Within rev-vdW-DF2//r2SCAN+rVV10, a neutral As atom on C's site in H-covered diamond(001)-2×1 (1.01 nm² cell) (remark: r2SCAN+rVV10 missed its lab check; a carrier lies partly on the slab's underside; its electronic state is in doubt; may include the trapping of the dopant's carrier) is found to have a layer-9-to-layer-3 segregation energy, inter-row position, negative values favour segregation of -2.18 eV, a layer-9-to-layer-3 segregation energy, beneath-dimer-row position, negative values favour segregation of 0.21 eV, an E_seg(9→4), inter-row site, negative = favourable of -1.26 eV, an E_seg, 9th → 4th layer, under a dimer row (negative if favorable) of 0.66 eV and an E_seg, 9th → 6th layer (negative if favorable) of -0.05 eV.